Computed values

| formula | space group | case | functional | remark | result | measured |
|---|---|---|---|---|---|---|
| Al2Zr3Hf | P-3m1, trigonal | - | r2SCAN | - | DOS within ~0.4 eV of EF 0.864 states/eV per atom; GH 60.71 GPa; E_VRH 153.8 GPa; mixing enthalpy with respect to P63/mmc Zr2Al and P63/mmc Hf2Al 1.058 meV per atom; Hill-averaged Poisson ratio 0.267; polycrystalline longitudinal sound velocity 5.268 km s⁻¹ | - |
| BaPtZn3 | Cmc21 | (010) surface, 6.0 Å film | HSE06 | - | work function Φ 2.7 eV | - |
| ZrCrCN | R3m, rhombohedral | - | HSE06 | not the ground state | DOS within ~0.4 eV of EF 0.109 states/eV per atom; spin polarization ratio near the Fermi energy 42.70 %; max. atomic spin moment ms 2.683 μB | - |
| K4Rb8As3P | Imm2, orthorhombic | - | HSE06 | - | density 2.808 g/cm^3; average nearest-neighbour interatomic distance 3.488 Å; unit cell dimension a 5.872 Å; b-axis length 21.67 Å; lattice parameter c 10.19 Å; mean As–neighbor distance (11 nearest neighbors) 3.686 Å | - |
| reidite (ZrSiO4) | I41/a | V substituting for Si, 1 in 4 | PBEsol+SOC | - | net μ_spin per cell 0.999 μB; max. atomic spin moment ms 0.884 μB; maximum absolute site-resolved orbital moment m_orb 0.002 μB | - |
| Sn6Fe4Y | I-42m, tetragonal | (001) surface plane, 9.4 Å film | r2SCAN | - | computed band gap 0.0 eV | - |
| IrSrSi | P2_13, cubic | - | PBEsol | - | DOS within ~0.4 eV of EF 0.595 states/eV per atom; GH 17.11 GPa; E_VRH 48.28 GPa; elastic stiffness c11 105.3 GPa; elastic stiffness c12 82.97 GPa; elastic stiffness c44 22.78 GPa | - |
| orthorhombic perovskite TiBaO3 | - | - | DD-r²SCANH | - | computed widest band gap in the vicinity of the Fermi level 4.431 eV; computed energy gap between occupied and unoccupied states 4.431 eV | TiBaO3 (tetragonal, P4mm): band gap 3.2 eV (approximate) |